At the r2SCAN and r2SCAN+rVV10 level, AlPSe4 [P-42c] shows a static dielectric constant κ of 6.9.

At the r2SCAN level, monoclinic ScBiO4 [P2/c] shows a static dielectric constant κ of 17.7.